First-principles data

According to SevenNet-l3i5 (machine-learned potential), Y2FeCo3 in P63/mmc has a bulk modulus of 82 GPa.
At the PET-OMat-S (machine-learned potential) level, MgCdZnTe3 in Cm shows a bulk modulus of 36 GPa.
At the rVV10 level, HfSn<sub>4</sub>Se<sub>10</sub> in P-3m1, No. 164 shows a bulk modulus of 34 GPa.
At the HSE06 level, RuRhNiAl<sub>3</sub> in P4mm, No. 99 shows a bulk modulus of 202 GPa.